DFT results

We ran r2SCAN+rVV10 on rescaled rev-vdW-DF2 geometries on Si-terminated MnP-type RhSi(011) with one Si atom replaced by P at a depth of 1.4 Å (unit cell with b < a < c) (remark: the same calculation in rev-vdW-DF2 missed its lab check on pure metals) and found that its E_form(P_Si) with respect to PH₃(g) − 3/2 H₂(g) and solid Si is -0.20 eV and its E_segr from a like site at 4.2 Å depth to this site (negative if exothermic) is -0.17 eV. We ran RPBE on rescaled rev-vdW-DF2 geometries on Al_W in WSi₂(112) (tetragonal, Si-terminated, site depth 1.2 Å) (remark: the same calculation in rev-vdW-DF2 missed its lab check on pure metals) and found that its energy to replace one tungsten atom with aluminum using the elemental solids as reservoirs is 2.07 eV and its E_segr from a like site at 5.1 Å depth to this site (negative if exothermic) is -0.10 eV. We ran PBEsol on r2SCAN geometries on Sn substituting for W in amorphous W₂N (site-averaged) (remark: not checked against measurements; a learned potential made the glass) and found that its E_sub (vs. bulk Sn and bulk W) is 0.85 eV. We ran r2SCAN+rVV10 on rescaled rev-vdW-DF2 geometries on one O atom replacing one Al atom 5.7 Å under the Al-terminated (100) face of NiAl (relaxed O position: off-site) (remark: the same calculation in rev-vdW-DF2 missed its lab check on pure metals; the clean slab may be magnetic) and found that its O_Al defect formation energy with chemical potentials from gas-phase H₂O minus H₂ for O and the elemental solid for Al is 3.93 eV. When As_Ti in the outermost atomic layer of Ti(0001) is calculated with RPBE on rescaled rev-vdW-DF2 geometries (remark: the same calculation in rev-vdW-DF2 missed its lab check on pure metals; magnetic, but relaxed without spin), the E_form(As_Ti) with respect to AsH₃(g) − 3/2 H₂(g) and solid Ti is -3.11 eV and the E_segr from a like site at 4.5 Å depth to this site (negative if exothermic) is -1.15 eV. We ran r2SCAN+rVV10 on rescaled rev-vdW-DF2 geometries on one Al atom filling a single Zr vacancy 4.6 Å beneath the Si-terminated (021) facet of ZrSi₂ (axes c < a < b) (remark: the same calculation in rev-vdW-DF2 missed its lab check on pure metals; metastable, as a structure with a displaced host atom lies lower) and found that its energy to replace one zirconium atom with aluminum using the elemental solids as reservoirs is 4.12 eV. When one P atom replacing one Si atom 4.5 Å under the Si-terminated (011) face of IrSi (unit cell with b < a < c) is calculated with RPBE on rescaled rev-vdW-DF2 geometries (remark: the same calculation in rev-vdW-DF2 missed its lab check on pure metals), the E_form(P_Si) with respect to PH₃(g) − 3/2 H₂(g) and solid Si is 0.49 eV. When Ir substituting for Ta in amorphous TaN (site-averaged) is calculated with DFT (r2SCAN) (remark: not checked against measurements; a learned potential made the glass), the E_sub (vs. bulk Ir and bulk Ta) is 2.74 eV. We ran RPBE on r2SCAN geometries on Ag substituting for Ta in amorphous Ta₅₀C₂₅N₂₅ (site-averaged) (remark: not checked against measurements; a learned potential made the glass) and found that its E_sub (vs. bulk Ag and bulk Ta) is 2.75 eV. We ran RPBE on r2SCAN geometries on Ti on Ta's site in amorphous Ta4N5 (mean over sites) (remark: not checked against measurements; a learned potential made the glass) and found that its E_sub (vs. bulk Ti and bulk Ta) is -1.08 eV. When W substituting for Ru in amorphous Ru₇₀Ta₃₀ (site-averaged) is calculated with RPBE on r2SCAN geometries (remark: not checked against measurements; a learned potential made the glass), the E_sub (vs. bulk W and bulk Ru) is 0.40 eV. We ran BEEF-vdW on rescaled rev-vdW-DF2 geometries on indium incorporated substitutionally at one lattice site 4.0 Å into ferromagnetic nickel from its (111) surface (remark: the same calculation in rev-vdW-DF2 missed its lab check on pure metals) and found that its energy to replace one nickel atom with indium, referred to gaseous InH₃ less 3/2 H₂ and to ferromagnetic solid nickel is -1.62 eV. We ran BEEF-vdW on rescaled rev-vdW-DF2 geometries on one Mg atom replacing one Al atom 4.0 Å under the Al-terminated (110) face of Al₃Ti (remark: the same calculation in rev-vdW-DF2 missed its lab check on pure metals) and found that its energy to replace one aluminum atom with magnesium using the elemental solids as reservoirs is 1.05 eV. We ran rev-vdW-DF2 on a single titanium atom substituted into the iridium lattice 4.4 Å beneath the (111) face (remark: this method missed its lab check on pure metals) and found that its energy to replace one iridium atom with titanium using the elemental solids as reservoirs is -2.70 eV. When a single oxygen atom substituted into the copper lattice 3.6 Å beneath the (100) face (relaxed O position: off-site) is calculated with RPBE on rescaled rev-vdW-DF2 geometries (remark: the same calculation in rev-vdW-DF2 missed its lab check on pure metals), the O_Cu defect formation energy with chemical potentials from gas-phase H₂O minus H₂ for O and the elemental solid for Cu is 2.97 eV and the E_segr from a like site at 5.4 Å depth to this site (negative if exothermic) is 0.07 eV. When Ru in place of one Co atom in the top plane of the Co/Si-terminated CoSi2(110) surface is calculated with BEEF-vdW on rescaled rev-vdW-DF2 geometries (remark: the same calculation in rev-vdW-DF2 missed its lab check on pure metals), the substitution energy of Ru for Co relative to solid Ru and ferromagnetic bulk Co is -0.12 eV and the E_segr from a like site at 3.8 Å depth to this site (negative if exothermic) is -0.89 eV. When W in place of one Al atom 4.2 Å below the Al/Ru-terminated RuAl(110) surface is calculated with BEEF-vdW on rescaled rev-vdW-DF2 geometries (remark: the same calculation in rev-vdW-DF2 missed its lab check on pure metals), the energy to replace one aluminum atom with tungsten using the elemental solids as reservoirs is 0.39 eV. We ran r2SCAN+rVV10 on rescaled rev-vdW-DF2 geometries on Sb in place of one Co atom 4.3 Å below the Co/Si-terminated CoSi(100) surface (remark: the same calculation in rev-vdW-DF2 missed its lab check on pure metals; the slab may have a lower magnetic state; the clean slab may be magnetic; metastable, as a structure with a displaced host atom lies over 1 eV lower) and found that its energy to replace one cobalt atom with antimony, referred to gaseous SbH₃ less 3/2 H₂ and to ferromagnetic solid cobalt is 4.54 eV. When one Sn atom filling a single Mo vacancy 1.5 Å beneath the Si-terminated (110) facet of Mo₃Si (relaxed Sn position: off-site) is calculated with rev-vdW-DF2 (remark: this method missed its lab check on pure metals), the substitution energy E_sub (Sn from solid α-Sn, Mo to solid Mo) is 1.15 eV and the E_segr from a like site at 4.1 Å depth to this site (negative if exothermic) is -1.70 eV. We ran r2SCAN+rVV10 on rescaled rev-vdW-DF2 geometries on F in place of one Ti atom 1.1 Å below the Si/Ti-terminated Ti5Si3(0001) surface (F relaxes off the site) (remark: the same calculation in rev-vdW-DF2 missed its lab check on pure metals; the slab may have a lower magnetic state; a whole plane shifted sideways, so it may depend on the slab's size; metastable, as the impurity lies over 1 eV lower away from the site) and found that its E_sub (F from HF(g) − ½H₂(g), Ti to Ti(s)) is 1.45 eV and its E_segr from a like site at 3.8 Å depth to this site (negative if exothermic) is -2.15 eV. When Ag_Ru in RuSi(110) (CsCl type, Ru/Si termination, depth 0.2 Å) is calculated with BEEF-vdW on rescaled rev-vdW-DF2 geometries (remark: the same calculation in rev-vdW-DF2 missed its lab check on pure metals), the energy to replace one ruthenium atom with silver using the elemental solids as reservoirs is 1.24 eV. We ran BEEF-vdW on rescaled rev-vdW-DF2 geometries on I in place of one Ta atom in the top plane of the Ta(110) surface (I relaxes off the site) (remark: the same calculation in rev-vdW-DF2 missed its lab check on pure metals) and found that its E_sub (I from HI(g) − ½H₂(g), Ta to Ta(s)) is -1.50 eV and its E_segr from a like site at 4.6 Å depth to this site (negative if exothermic) is -3.58 eV. We ran RPBE on rescaled rev-vdW-DF2 geometries on the Ni_Si defect in the terminating Si plane of the C54 TiSi₂(111) surface (unit cell with a < b < c) (remark: the same calculation in rev-vdW-DF2 missed its lab check on pure metals; the clean surface is partly reconstructed) and found that its substitutional formation energy referenced to ferromagnetic solid Ni and to solid Si is 0.73 eV and its E_segr from a like site at 4.4 Å depth to this site (negative if exothermic) is 0.13 eV. When a single tantalum atom substituted into the platinum lattice 4.6 Å beneath the (111) face is calculated with RPBE on rescaled rev-vdW-DF2 geometries (remark: the same calculation in rev-vdW-DF2 missed its lab check on pure metals), the energy to replace one platinum atom with tantalum using the elemental solids as reservoirs is -3.57 eV.